Simulation summary

- TaVO4 (Cmmm, No. 65), ferromagnetic (001) sheets with alternating magnetization: DFT-PBE mean atomic volume 11.3 Å³/atom